{"formula": "V4O5F7", "sg": "P1", "xc": "r2SCAN+U", "heat of formation [eV per atom]": -2.75}